Crystal  Space group  Functional  Result
tetragonal Cu2Zr  I4/mmm, No. 139  r²SCAN  bulk resistivity times mean free path along the axis where the product is largest 67.2 ×10⁻¹⁶ Ω m²
orthorhombic GaHf2Zn3  Pmm2, No. 25  r²SCAN  bulk resistivity times mean free path along the axis where the product is largest 20.9 ×10⁻¹⁶ Ω m²
tetragonal Ga2Ir3Ta  P4/mmm, No. 123  r²SCAN  bulk resistivity times mean free path along the axis where the product is largest 14.4 ×10⁻¹⁶ Ω m²
tetragonal Co3InTi2  P4/mmm, No. 123  r²SCAN  bulk resistivity times mean free path along the axis where the product is largest 103 ×10⁻¹⁶ Ω m²; spin polarization of the current 16 %
monoclinic InSiSr4  C2/c, No. 15  r²SCAN  bulk resistivity times mean free path along the axis where the product is largest 159 ×10⁻¹⁶ Ω m²; spin polarization of the current -10 %
Ti8CuSb2  C2/m  r²SCAN  bulk resistivity times mean free path along the axis where the product is largest 45.5 ×10⁻¹⁶ Ω m²
orthorhombic BaIn4Rh  Cmcm, No. 63  r²SCAN  bulk resistivity times mean free path along the axis where the product is largest 30.0 ×10⁻¹⁶ Ω m²
tetragonal CuGeMg  P4/nmm, No. 129  r²SCAN  bulk resistivity times mean free path along the axis where the product is largest 18.8 ×10⁻¹⁶ Ω m²